DFT (r2SCAN) run on Si(100)-(2×1) surface with all dimers doubly occupied by Br (one per dimer atom), recoil ejection of Si from the surface, out-of-plane outward kick to Si, surface bonds 4 Si-Si, 3.31 Å below the highest atom, 1.18 nm² cell, T 0 K (remark: on a coarse k-mesh that may miss the band edges) finished: calculated band gap Eg of the slab prior to recoil = 1.52 eV